Simulation summary

Q: What does GGA-PBE give for LiCuIn$_{2}$Te$_{4}$ (I$\bar{4}$) (remark: doubtful: it includes the strain energy of another functional's geometry)?
A: The energy of mixing from CuInTe2 and LiInTe2 in the I-42d structure is 4.132 meV/atom.